{"formula": "polar Pca2_1 Hf0.5Zr0.5O2(001) slab between the O faces of two RuO2(100) electrodes shorted together", "case": "8 cation planes thick, ordered alloy, rutile RuO2 strained to fit the film, abrupt single-domain model, polarization counted from cubic fluorite, with 1/2 O removed and 1/2 F added for each outermost cation at its top interface, polarized toward the top interface", "xc": "LDA on r2SCAN+rVV10 geometries", "remark": "not checked against measurements; an electrode reconstructed; an energy is sensitive to spin; the reference film became distorted at an interface; includes any change in the interface's reconstruction", "energy change from the stoichiometric interface (relative to O2 and F2 at 0 K, uncorrected) [eV per O replaced]": -0.99}